[r2SCAN ΔSCF on r2SCAN+rVV10 geometries] Si(111), with one H on each top Si atom, surface Si atom (bonded to 2 Si, and to 2 F of the adsorbate; 0.6 Å above the adsorbate-free surface's top heavy atom) beside reacted F2 (split into 2 × F (on Si)), coverage 0.87 per nm² (remark: other products may be lower): E_B(Si 2p3/2) (adsorbate-free surface E_vac = 0, calibrated to one experimental line) = 106.15 eV, Si 2p3/2 BE shift from the substrate signal = 2.16 eV, Si 2p3/2 core-level shift excluding final-state screening, relative to the same line of the substrate = 1.36 eV, final-state contribution to the Si 2p3/2 core-level shift relative to the substrate peak = 0.80 eV